First-principles data

Formula & Case & Theory & Mean atomic charge of Ce from Bader analysis [e] & Mean atomic charge of Zr from Bader analysis [e] & Mean atomic charge of O from Bader analysis [e] \\
\hline
antipolar orthorhombic (Pbca) ZrO2 with Ce on 12.5% of the cation sites & clamped to the polar phase's (001) plane at +2% biaxial strain, in its own lowest orientation, one quasi-random Zr28Ce4O64 cell & r2SCAN+rVV10 & 2.41 & 2.69 & -1.33 \\